First-principles data

1. gas-phase dissociation Hf(MeCp)Me⁻ → HfMe⁻ + MeCp: ωB97M-V//ωB97X-D3(BJ) (remark: not checked against measurements) dissociation energy at 0 K 4.67 eV
2. intermediate in the gas-phase ligand-exchange reaction MoOF4 + AlH3 → MoH(O)F3 + AlH2F, in the singlet state, with the new bonds and those yet to be cleaved: ωB97X-V Al-F internuclear distance for the bond formed in going from reactants to products 1.74 Å, Mayer bond order for the aluminum–fluorine bond established in the course of the reaction 0.74
3. [Ce(OH)(H2O)7]³⁺ in aqueous solution, singlet complex with a dodecahedral structure: ωB97M-V/SMD//B3LYP-D4 with no outer waters Wiberg bond order of the Ce–hydroxide bond 1.41, lowest Ce–H2O bond order (Wiberg) 0.38, max. WBI(Ce–OH2) 0.41
4. Pbcn Hf0.5Zr0.5O2 (010) slab in vacuum (8 cation layers), Miller indices referred to a 4.9 × 5.7 × 5.2 Å cell, alternating Hf and Zr planes, clean surface: r2SCAN+rVV10 (remark: not checked against measurements) cation layer 7 effective coordination number (layers numbered from the higher-vacuum-level side) 5.7, cation layer 8 effective coordination number (layers numbered from the higher-vacuum-level side) 4.7
5. an antiparallel bilayer of HfSe2 in AbC AcB stacking, under a vertical pressure of 2 GPa, sites lettered from the bottom, anions in capitals: HSE06-D3(BJ) on r2SCAN+rVV10 geometries (remark: not checked against measurements) electrostatic potential jump from the vacuum below to the vacuum above 68.1 mV
6. the gas-phase dissociation CrOBr3⁺ → CrOBr2 + Br⁺: ωB97M-V//ωB97X-D3(BJ) (remark: not checked against measurements; unsure, as CCSD(T) disagrees; the double hybrid and the other functionals disagree; a ground state's spin is unsure) dissociation energy at 0 K 3.17 eV
7. pristine Mo(110), HfCl4 adsorbed on a full inhibitor layer of acetylacetone (enol) (bound by Hacac → C5H7O2* + ½ H2; 3.3 per nm²), less one molecule per cell,, surface cell area 1.54 nm²: r2SCAN+rVV10 shortest adsorbate–surface Hf–Mo distance (Hf of the adsorbate, Mo of the surface) 3.10 Å, shortest adsorbate–surface Cl–Mo distance (Cl of the adsorbate, Mo of the surface) 2.50 Å, shortest distance from the molecule's Hf to an inhibitor's O 2.18 Å, vertical position of the precursor's Hf atom relative to the topmost non-hydrogen atom of the unperturbed layer, positive above -0.2 Å, Bader charge of the adsorbate -0.30 e
8. reaction Rh(C2H4)2(Cp)* → Rh(C2H4)(Cp)* + C2H4* on Si-terminated MnP-type RhSi(011) (axes b < a < c): optB88-vdW//rev-vdW-DF2 (remark: the same calculation in rev-vdW-DF2 missed its lab check) activation energy from the adsorbed reactant 0.45 eV, apparent activation barrier, referenced to the gas-phase reactant -0.62 eV
9. amorphous Al2O3 with 7.2 OH per nm², reaction O-H* + Si(nBu)(OH)3 → O-Si(nBu)(OH)2* + H2O (Si(nBu)(OH)3 = butyltrihydroxysilane), 1.11 nm² cell: rev-vdW-DF2//r2SCAN+rVV10 (remark: not checked against measurements; one patch of a glass that a learned potential made; the slab has a lower form) reaction energy with the products still adsorbed, referenced to the separated reactants -1.32 eV, reaction energy including product desorption, relative to the separated reactants -0.64 eV, energy required to desorb the gaseous product 0.68 eV
10. gaseous W(PF3), name: (trifluorophosphine)tungsten: CCSD(T)//ωB97X-D3(BJ) (remark: not checked against measurements; a ground state's spin is unsure; spin-contaminated) VEA 1.36 eV
11. bare TiN(100), full inhibitor layer of pivalic acid (bound by tBuCOOH → C5H9O2* + ½ H2), 1.78 nm² cell, 3.9 molecules per nm²: RPBE//r2SCAN+rVV10 (remark: r2SCAN+rVV10 missed its lab check on layers' densities and losses; its electronic state is in doubt) mean ΔEr per molecule -0.51 eV, ΔEr of re-attaching the weakest-held molecule 2.33 eV
12. interstitial O at the coincidence interface of C54 TiSi2(001) with two sheets of graphene, one solute atom per 0.59 nm², matched at 1:4 surface cells, rotated by 0.1°, graphene strained by -2.8% and -3.4%, with a the shortest axis and c the longest: r2SCAN+rVV10 (remark: not checked against measurements; an idealized interface, with no sites tried inside the graphene) ΔE_seg for the preferred segregation site, vs an interstitial site in bulk TiSi2 (<0 = bound) -2.79 eV